HSE run on C dangling bond (backed by three Si) with added NH2 near the interface of SiO2 on the polar faces of 4H-SiC, 0.9 Å into the 4H-SiC from interface 2, the C face, (000-1), of 4H-SiC against SiO2 (remark: one site in one model) finished: net spin magnetic moment in charge state +1 = 1 μ_B, highest Hirshfeld atomic spin density, on N, q = +1 = 0.43 μ_B
HSE run on an adatom of Ni on free-standing monolayer PdSe2 (pentagonal) (remark: such sites, shapes and spins missed their lab check) finished: net spin magnetic moment (q = +1) = 1 μ_B, distance from Ni to the nearest Se atom, charge state q = +1 = 2.21 Å, vertical distance of Ni above the outermost atomic plane, charge +1 = 0.30 Å, Bader partial charge on the Ni atom, cell charge +1 = 0.58 e, net spin magnetic moment (q = 0) = 2 μ_B, distance from Ni to the nearest Se atom, charge state q = 0 = 2.23 Å